First-principles data

According to r2SCANh, Ba7 Cr1 Nb16 O48 (Pm) has a ΔE$_{f}$ of -3.06 eV atom⁻¹.